Relaxed structures from a DFT study of Fe on Ge's site at the Lomer edge dislocation in Ge (Fd-3m)

They can include metastable forms and reference structures, such as a clean host or a free molecule. Learned potentials proposed many of the starting structures, and made any amorphous part.

The defect in the dipole's cell (FeGe559, net moment 4 μB), relaxed in r2SCAN:
560
Lattice="19.962 -20.1924 -2.0262 19.9653 20.1924 1.9898 0 0 16.0607" pbc="T T T"
Ge 20.033 -18.035 -0.019
Ge 18.153 -16.551 -0.019
Ge 22.139 -16.591 -0.022
Ge 20.474 -12.275 -0.021
Ge 24.491 -12.275 -0.025
Ge 16.573 -12.211 -0.017
Ge 12.651 -12.068 0.001
Ge 26.563 -10.854 -0.027
Ge 14.658 -10.755 -0.01
Ge 18.548 -10.794 -0.018
Ge 22.488 -10.827 -0.024
Ge 10.647 -10.739 0
Ge 8.647 -6.765 -0.009
Ge 12.642 -6.764 -0.013
Ge 16.516 -6.604 -0.015
Ge 20.391 -6.491 -0.02
Ge 24.422 -6.46 -0.024
Ge 28.557 -6.316 -0.027
Ge 32.661 -6.313 -0.03
Ge 10.644 -5.467 -0.01
Ge 6.783 -5.257 -0.009
Ge 14.506 -5.258 -0.013
Ge 18.354 -5.054 -0.018
Ge 22.334 -5.036 -0.021
Ge 26.397 -4.969 -0.024
Ge 34.815 -4.957 -0.032
Ge 30.608 -4.783 -0.029
Ge 9.398 -1.302 -0.011
Ge 11.892 -1.303 -0.012
Ge 5.628 -0.814 -0.006
Ge 15.661 -0.813 -0.018
Ge 1.591 -0.739 -0.006
Ge 19.698 -0.741 -0.021
Ge 23.742 -0.688 -0.029
Ge 37.475 -0.683 -0.042
Ge 27.807 -0.619 0.007
Ge 33.381 -0.532 -0.037
Ge 19.677 -19.443 1.99
Ge 22.325 -15.158 1.986
Ge 18.344 -15.133 1.989
Ge 20.383 -13.701 1.987
Ge 24.417 -13.741 1.983
Ge 16.509 -13.579 1.993
Ge 10.646 -9.407 2.005
Ge 14.661 -9.414 1.996
Ge 18.553 -9.398 1.991
Ge 22.492 -9.374 1.984
Ge 26.566 -9.35 1.981
Ge 30.61 -9.342 1.979
Ge 8.63 -8.09 2.002
Ge 12.659 -8.088 1.998
Ge 16.586 -7.971 1.994
Ge 20.483 -7.921 1.988
Ge 24.495 -7.928 1.983
Ge 28.581 -7.836 1.98
Ge 10.645 -4.165 1.996
Ge 6.869 -3.893 1.997
Ge 14.422 -3.893 1.993
Ge 18.174 -3.634 1.987
Ge 22.157 -3.597 1.983
Ge 26.256 -3.521 1.994
Ge 34.941 -3.488 1.972
Ge 30.609 -3.252 1.982
Ge 8.873 -2.59 1.997
Ge 12.417 -2.592 1.996
Ge 5.188 -2.211 2.001
Ge 16.101 -2.21 1.99
Ge 20.053 -2.151 1.988
Ge 24.076 -2.109 1.985
Ge 37.138 -2.103 1.968
Ge 28.231 -2.017 2.009
Ge 32.967 -1.959 1.971
Ge 8.27 1.975 2.001
Ge 13.021 1.975 1.994
Ge 4.095 2.115 2.004
Ge 17.196 2.116 1.99
Ge 21.219 2.157 1.987
Ge 25.168 2.215 1.988
Ge 36.043 2.224 1.975
Ge 28.84 2.611 2.001
Ge 32.37 2.597 1.998
Ge 10.645 3.24 1.997
Ge 6.296 3.496 2
Ge 14.994 3.497 1.994
Ge 19.113 3.602 1.99
Ge 23.097 3.641 1.987
Ge 26.837 3.907 1.985
Ge 34.367 3.911 1.973
Ge 30.611 4.187 2.019
Ge 8.618 7.823 1.998
Ge 12.676 7.824 1.996
Ge 16.765 7.918 1.991
Ge 20.783 7.919 1.985
Ge 24.686 7.979 1.979
Ge 28.613 8.12 1.988
Ge 10.646 9.329 1.997
Ge 14.691 9.34 1.993
Ge 18.767 9.367 1.989
Ge 22.71 9.399 1.982
Ge 26.602 9.433 1.982
Ge 24.74 13.589 1.98
Ge 16.829 13.741 1.993
Ge 20.862 13.704 1.988
Ge 22.9 15.138 1.985
Ge 18.919 15.161 1.989
Ge 20.04 -18.034 3.997
Ge 22.144 -16.59 3.994
Ge 18.161 -16.55 3.997
Ge 20.478 -12.274 3.996
Ge 24.493 -12.275 3.991
Ge 16.579 -12.209 4.001
Ge 12.656 -12.076 4.004
Ge 26.565 -10.854 3.989
Ge 10.643 -10.752 4.005
Ge 14.66 -10.755 4.002
Ge 18.552 -10.791 3.999
Ge 22.489 -10.827 3.992
Ge 8.644 -6.758 4.007
Ge 12.645 -6.755 4.002
Ge 16.518 -6.599 4.001
Ge 20.391 -6.491 3.994
Ge 24.417 -6.467 3.995
Ge 28.556 -6.319 3.989
Ge 32.662 -6.316 3.986
Ge 10.643 -5.464 4.005
Ge 6.78 -5.252 4.006
Ge 14.509 -5.251 4.002
Ge 18.356 -5.051 3.997
Ge 22.334 -5.035 3.993
Ge 26.39 -4.979 3.998
Ge 34.815 -4.957 3.979
Ge 30.609 -4.788 3.988
Ge 9.399 -1.304 4.005
Ge 11.891 -1.304 4.004
Ge 5.632 -0.817 4.011
Ge 15.656 -0.816 3.999
Ge 1.6 -0.744 4.012
Ge 19.69 -0.744 3.997
Ge 23.729 -0.696 3.996
Ge 37.487 -0.691 3.979
Ge 27.83 -0.565 3.992
Ge 33.387 -0.56 3.988
Ge 7.862 0.56 4.008
Ge 13.427 0.56 4.001
Ge 3.755 0.697 4.012
Ge 17.534 0.699 3.998
Ge 21.575 0.749 3.995
Ge 25.606 0.818 3.996
Ge 35.61 0.825 3.982
Ge 29.361 1.303 3.994
Ge 31.854 1.303 3.998
Ge 10.646 4.775 4.005
Ge 6.43 4.958 4.008
Ge 14.862 4.958 4.001
Ge 18.93 5.037 3.997
Ge 22.909 5.06 3.994
Ge 26.754 5.273 3.991
Ge 34.464 5.269 3.983
Ge 30.608 5.484 4.013
Ge 8.591 6.305 4.006
Ge 12.7 6.306 4.003
Ge 16.836 6.453 4
Ge 20.87 6.495 3.996
Ge 24.742 6.615 3.991
Ge 28.615 6.785 3.991
Ge 32.604 6.782 3.99
Ge 14.69 10.844 4.002
Ge 18.762 10.821 3.997
Ge 22.702 10.797 3.99
Ge 26.596 10.775 3.99
Ge 24.671 12.221 3.99
Ge 16.757 12.27 3.999
Ge 20.77 12.274 3.994
Ge 12.673 12.359 4.003
Ge 19.094 16.599 3.995
Ge 23.08 16.559 3.992
Ge 21.2 18.043 3.992
Ge 19.676 -19.443 6.004
Ge 22.324 -15.158 6.003
Ge 18.344 -15.133 6.006
Ge 20.383 -13.7 6.003
Ge 24.417 -13.741 5.999
Ge 16.509 -13.58 6.009
Ge 10.646 -9.406 6.005
Ge 14.66 -9.413 6.008
Ge 18.553 -9.396 6.008
Ge 22.487 -9.379 6.001
Ge 26.565 -9.352 5.998
Ge 30.61 -9.342 5.995
Ge 8.629 -8.089 6.012
Ge 12.659 -8.087 6.008
Ge 16.585 -7.97 6.008
Ge 20.484 -7.918 6.005
Ge 24.49 -7.936 6
Ge 28.581 -7.838 5.996
Ge 10.645 -4.165 6.013
Ge 6.87 -3.894 6.016
Ge 14.421 -3.895 6.012
Ge 18.172 -3.636 6.006
Ge 22.153 -3.602 6.002
Ge 26.266 -3.506 5.997
Ge 34.951 -3.501 5.991
Ge 30.609 -3.249 5.994
Ge 8.873 -2.59 6.013
Ge 12.417 -2.592 6.013
Ge 5.189 -2.213 6.019
Ge 16.1 -2.212 6.008
Ge 20.05 -2.152 6.005
Ge 24.07 -2.117 6.002
Ge 37.144 -2.11 5.987
Ge 28.238 -1.982 5.997
Ge 32.978 -1.981 5.991
Ge 8.272 1.974 6.016
Ge 13.019 1.974 6.009
Ge 4.099 2.115 6.02
Ge 17.192 2.116 6.006
Ge 21.213 2.157 6.003
Ge 25.162 2.221 6
Ge 36.054 2.222 5.989
Ge 28.834 2.596 5.995
Ge 32.381 2.599 5.995
Ge 10.644 3.24 6.013
Ge 6.298 3.497 6.016
Ge 14.991 3.497 6.01
Ge 19.107 3.604 6.006
Ge 23.089 3.643 6.002
Ge 26.837 3.909 5.997
Ge 34.378 3.91 5.993
Ge 30.606 4.168 5.995
Ge 8.619 7.823 6.014
Ge 12.675 7.824 6.012
Ge 16.761 7.92 6.008
Ge 20.774 7.923 6.004
Ge 24.672 7.987 5.999
Ge 28.596 8.117 5.996
Ge 10.646 9.329 6.013
Ge 14.689 9.341 6.01
Ge 18.761 9.372 6.007
Ge 22.7 9.406 6.001
Ge 26.592 9.438 5.998
Ge 24.737 13.593 5.997
Ge 16.83 13.74 6.006
Ge 20.862 13.704 6.003
Ge 22.898 15.141 6
Ge 18.918 15.162 6.003
Ge 20.033 -18.034 8.012
Ge 18.153 -16.551 8.012
Ge 22.139 -16.591 8.01
Ge 20.473 -12.276 8.014
Ge 24.49 -12.276 8.008
Ge 16.572 -12.211 8.018
Ge 12.649 -12.07 8.007
Ge 26.563 -10.855 8.006
Ge 14.656 -10.755 8.014
Ge 18.547 -10.793 8.016
Ge 22.486 -10.829 8.011
Ge 10.647 -10.738 8.01
Ge 8.647 -6.764 8.023
Ge 12.642 -6.763 8.02
Ge 16.516 -6.603 8.018
Ge 20.391 -6.49 8.012
Ge 24.417 -6.466 8.002
Ge 28.556 -6.318 8.002
Ge 32.662 -6.315 8
Ge 10.643 -5.467 8.021
Ge 6.783 -5.256 8.023
Ge 14.506 -5.257 8.019
Ge 18.353 -5.053 8.015
Ge 22.333 -5.034 8.011
Ge 26.39 -4.979 7.997
Ge 34.815 -4.956 8.003
Ge 30.609 -4.787 8
Ge 9.399 -1.303 8.021
Ge 11.891 -1.304 8.02
Ge 5.632 -0.816 8.027
Ge 15.656 -0.815 8.015
Ge 1.599 -0.743 8.029
Ge 19.69 -0.744 8.013
Ge 23.729 -0.696 8.008
Ge 37.486 -0.69 7.995
Ge 27.829 -0.566 8.002
Ge 33.387 -0.559 7.995
Ge 7.862 0.56 8.024
Ge 13.427 0.56 8.017
Ge 3.755 0.698 8.028
Ge 17.534 0.699 8.013
Ge 21.575 0.749 8.01
Ge 25.606 0.819 8.004
Ge 35.61 0.825 7.996
Ge 29.361 1.303 7.995
Ge 31.854 1.303 7.992
Ge 10.646 4.775 8.021
Ge 6.43 4.958 8.024
Ge 14.862 4.958 8.018
Ge 18.93 5.037 8.014
Ge 22.909 5.06 8.01
Ge 26.754 5.273 8.004
Ge 34.464 5.269 8.002
Ge 30.608 5.484 7.977
Ge 8.591 6.305 8.022
Ge 12.7 6.306 8.02
Ge 16.835 6.453 8.016
Ge 20.87 6.495 8.012
Ge 24.742 6.615 8.006
Ge 28.615 6.785 8.001
Ge 32.604 6.782 7.997
Ge 14.69 10.844 8.018
Ge 18.761 10.825 8.016
Ge 22.702 10.799 8.011
Ge 26.594 10.777 8.006
Ge 24.669 12.224 8.006
Ge 16.756 12.274 8.017
Ge 20.769 12.277 8.013
Ge 12.674 12.358 8.02
Ge 19.099 16.595 8.013
Ge 23.083 16.556 8.011
Ge 21.203 18.04 8.01
Ge 19.663 -19.442 10.02
Ge 22.314 -15.159 10.02
Ge 18.326 -15.137 10.024
Ge 20.372 -13.705 10.022
Ge 24.411 -13.743 10.016
Ge 16.497 -13.583 10.027
Ge 10.645 -9.42 10.029
Ge 14.656 -9.422 10.026
Ge 18.552 -9.397 10.022
Ge 22.491 -9.374 10.016
Ge 26.566 -9.35 10.013
Ge 30.61 -9.341 10.01
Ge 8.634 -8.096 10.03
Ge 12.655 -8.095 10.026
Ge 16.581 -7.977 10.025
Ge 20.482 -7.92 10.019
Ge 24.495 -7.927 10.014
Ge 28.581 -7.835 10.011
Ge 10.645 -4.166 10.029
Ge 6.87 -3.894 10.031
Ge 14.421 -3.895 10.027
Ge 18.173 -3.635 10.022
Ge 22.157 -3.597 10.02
Ge 26.256 -3.522 10
Ge 34.94 -3.486 10.012
Ge 30.61 -3.251 10.006
Ge 8.873 -2.59 10.029
Ge 12.417 -2.593 10.028
Ge 5.189 -2.212 10.034
Ge 16.1 -2.212 10.023
Ge 20.052 -2.151 10.022
Ge 24.076 -2.11 10.018
Ge 37.137 -2.103 10.007
Ge 28.231 -2.018 9.986
Ge 32.966 -1.957 10.013
Ge 8.27 1.975 10.032
Ge 13.021 1.975 10.025
Ge 4.095 2.115 10.036
Ge 17.196 2.116 10.021
Ge 21.22 2.157 10.018
Ge 25.168 2.214 10.012
Ge 36.043 2.224 10.004
Ge 28.84 2.611 9.988
Ge 32.37 2.597 9.992
Ge 10.645 3.24 10.029
Ge 6.296 3.497 10.032
Ge 14.994 3.497 10.025
Ge 19.113 3.602 10.022
Ge 23.097 3.641 10.019
Ge 26.837 3.907 10.01
Ge 34.367 3.911 10.012
Ge 30.61 4.187 9.971
Ge 8.618 7.823 10.03
Ge 12.677 7.824 10.027
Ge 16.765 7.919 10.025
Ge 20.782 7.92 10.021
Ge 24.685 7.98 10.019
Ge 28.611 8.123 10.001
Ge 10.646 9.329 10.029
Ge 14.691 9.34 10.027
Ge 18.766 9.369 10.023
Ge 22.709 9.4 10.019
Ge 26.6 9.435 10.012
Ge 24.739 13.59 10.017
Ge 16.829 13.742 10.027
Ge 20.861 13.706 10.022
Ge 22.9 15.14 10.02
Ge 18.918 15.164 10.023
Ge 29.376 1.199 11.903
Ge 19.957 -18.025 12.027
Ge 22.096 -16.593 12.024
Ge 18.048 -16.548 12.027
Ge 20.475 -12.274 12.027
Ge 24.491 -12.274 12.022
Ge 16.574 -12.209 12.031
Ge 12.645 -12.095 12.034
Ge 26.564 -10.854 12.02
Ge 10.643 -10.759 12.035
Ge 14.647 -10.767 12.032
Ge 18.548 -10.792 12.03
Ge 22.488 -10.826 12.023
Ge 8.648 -6.765 12.037
Ge 12.642 -6.764 12.033
Ge 16.516 -6.604 12.032
Ge 20.391 -6.491 12.026
Ge 24.422 -6.46 12.022
Ge 28.557 -6.316 12.018
Ge 32.661 -6.312 12.016
Ge 10.644 -5.468 12.036
Ge 6.784 -5.257 12.038
Ge 14.506 -5.258 12.033
Ge 18.353 -5.055 12.028
Ge 22.334 -5.036 12.025
Ge 26.396 -4.969 12.019
Ge 34.815 -4.956 12.014
Ge 30.608 -4.782 12.017
Ge 9.399 -1.302 12.036
Ge 11.893 -1.303 12.036
Ge 5.629 -0.814 12.043
Ge 15.661 -0.814 12.031
Ge 1.591 -0.738 12.046
Ge 19.699 -0.741 12.031
Ge 23.742 -0.689 12.032
Ge 37.476 -0.682 12.017
Ge 27.808 -0.621 11.987
Ge 33.381 -0.529 12.022
Ge 7.859 0.559 12.039
Ge 13.431 0.56 12.032
Ge 3.748 0.697 12.043
Ge 17.542 0.698 12.028
Ge 21.59 0.747 12.024
Ge 25.635 0.812 12.015
Ge 35.592 0.828 12.011
Ge 31.843 1.339 12.017
Ge 10.647 4.776 12.035
Ge 6.426 4.958 12.04
Ge 14.869 4.958 12.033
Ge 18.944 5.035 12.03
Ge 22.935 5.057 12.029
Ge 26.804 5.282 12.009
Ge 34.442 5.277 12.021
Ge 30.66 5.403 12.007
Ge 8.589 6.305 12.038
Ge 12.703 6.305 12.035
Ge 16.845 6.451 12.033
Ge 20.886 6.49 12.03
Ge 24.771 6.605 12.028
Ge 28.681 6.771 11.995
Ge 32.59 6.79 11.999
Ge 14.69 10.846 12.033
Ge 18.763 10.823 12.031
Ge 22.704 10.798 12.024
Ge 26.602 10.766 12.025
Ge 24.676 12.215 12.024
Ge 16.758 12.271 12.032
Ge 20.771 12.275 12.027
Ge 12.673 12.36 12.035
Ge 19.094 16.6 12.032
Ge 23.08 16.559 12.028
Ge 21.2 18.044 12.028
Ge 19.662 -19.442 14.035
Ge 22.315 -15.159 14.03
Ge 18.329 -15.136 14.032
Ge 20.374 -13.704 14.03
Ge 24.412 -13.742 14.027
Ge 16.499 -13.583 14.035
Ge 10.646 -9.42 14.041
Ge 14.656 -9.422 14.038
Ge 18.553 -9.397 14.037
Ge 22.491 -9.373 14.03
Ge 26.566 -9.349 14.027
Ge 30.609 -9.34 14.024
Ge 8.634 -8.096 14.045
Ge 12.656 -8.095 14.041
Ge 16.581 -7.977 14.038
Ge 20.483 -7.92 14.034
Ge 24.495 -7.927 14.029
Ge 28.581 -7.834 14.026
Ge 10.645 -4.167 14.043
Ge 6.87 -3.895 14.045
Ge 14.421 -3.896 14.041
Ge 18.174 -3.637 14.035
Ge 22.157 -3.601 14.032
Ge 26.27 -3.507 14.028
Ge 34.944 -3.492 14.022
Ge 30.614 -3.245 14.025
Ge 8.873 -2.591 14.043
Ge 12.417 -2.593 14.043
Ge 5.189 -2.214 14.048
Ge 16.101 -2.214 14.037
Ge 20.053 -2.154 14.035
Ge 24.076 -2.117 14.032
Ge 37.14 -2.109 14.017
Ge 28.243 -1.987 14.028
Ge 32.976 -1.959 14.021
Ge 8.262 1.975 14.046
Ge 13.031 1.975 14.04
Ge 17.229 2.118 14.036
Ge 21.301 2.162 14.033
Ge 25.36 2.242 14.029
Ge 29.01 2.331 14.024
Ge 35.871 2.252 14.02
Ge 31.953 2.784 14.028
Ge 10.645 3.243 14.043
Ge 6.28 3.497 14.046
Ge 15.012 3.496 14.04
Ge 19.161 3.6 14.036
Ge 23.209 3.641 14.033
Ge 27.11 3.944 14.028
Ge 34.135 3.931 14.023
Fe 30.091 4.368 14.026
Ge 8.618 7.824 14.045
Ge 12.677 7.825 14.042
Ge 16.765 7.919 14.039
Ge 20.783 7.921 14.034
Ge 24.686 7.984 14.029
Ge 28.618 8.08 14.026
Ge 10.647 9.33 14.043
Ge 14.691 9.341 14.041
Ge 18.766 9.369 14.037
Ge 22.71 9.401 14.031
Ge 26.618 9.417 14.028
Ge 24.74 13.589 14.029
Ge 16.83 13.741 14.039
Ge 20.862 13.704 14.035
Ge 22.9 15.138 14.032
Ge 18.919 15.161 14.036
Ge 4.066 2.118 14.05
Ge 13.43 0.56 16.047
Ge 17.542 0.698 16.043
Ge 21.59 0.747 16.042
Ge 25.634 0.814 16.046
Ge 35.591 0.827 16.028
Ge 31.844 1.336 16.035
Ge 14.869 4.958 16.047
Ge 18.945 5.034 16.041
Ge 22.938 5.055 16.036
Ge 26.804 5.281 16.046
Ge 34.443 5.276 16.025
Ge 30.668 5.402 16.043
Ge 12.704 6.305 16.048
Ge 16.845 6.45 16.044
Ge 20.888 6.488 16.038
Ge 24.771 6.605 16.03
Ge 32.593 6.793 16.05
Ge 14.69 10.846 16.048
Ge 18.763 10.823 16.044
Ge 22.704 10.798 16.037
Ge 26.602 10.766 16.032
Ge 24.676 12.215 16.034
Ge 16.757 12.272 16.046
Ge 20.771 12.275 16.041
Ge 12.673 12.361 16.049
Ge 19.097 16.596 16.043
Ge 23.081 16.557 16.04
Ge 21.201 18.04 16.04
Ge 7.859 0.56 16.054
Ge 3.747 0.697 16.058
Ge 29.377 1.201 16.146
Ge 10.648 4.776 16.051
Ge 6.427 4.958 16.053
Ge 8.59 6.305 16.051
Ge 28.684 6.767 16.054
